formula & space group & system & functional & remark & result \\
\hline
amorphous Ga-Zn oxide (Ga:Zn = 1:1) & - & Ga atom (bonded to 4 O; 2.96 Å from the defect) at interstitial H (charge -1; as a hydroxyl; nearest metals Zn at 2.6 Å, Ga at 2.6 Å, Zn at 2.7 Å, Zn at 2.8 Å and Ga at 2.9 Å) & HSE06 on r²SCAN geometries & such values missed their lab check; a learned potential made the glass; metals trap two of the electrons & ⁷¹Ga quadrupole coupling constant (C_Q) -25.0 MHz \\
wurtzite gallium nitride & P63mc, hexagonal & Ag_{Ga}, charge +1, spin 3/2, about C3v symmetry, nucleus: N with 4 Ga at 1.93 to 1.96 Å, 4.93 Å from the atom with the most spin, mean of 6 alike & r²SCAN on HSE06 geometries & in a test radical the isotropic part was over 25% off the all-electron value & isotropic ¹⁴N hfcc 1.26 MHz; ¹⁴N anisotropic hyperfine constant b (A∥ = a + 2b) 0.74 MHz \\